We ran r2SCAN ΔSCF on r2SCAN+rVV10 geometries on a C atom (in C4H8O; bonded to H, O and C, and to C of the surface) of reacted butanal (turned into C5H11O (with CH3 from the slab, on Si)) on silylated SiO2 (α-cristobalite, (101) face) with 2.4 –OSi(CH₃)₃ and 2.4 residual OH per nm² (surface coverage 0.61 nm⁻²) (remark: not checked against measurements; one of several forms of this termination; other products may be lower) and found that its core-level C 1s binding-energy shift (relative to C bonded to H, O and C in gaseous butanal) is -2.57 eV, its initial-state part of the C 1s shift (relative to C bonded to H, O and C in gaseous butanal) is -1.09 eV and its final-state (screening) part of the C 1s shift (relative to C bonded to H, O and C in gaseous butanal) is -1.48 eV.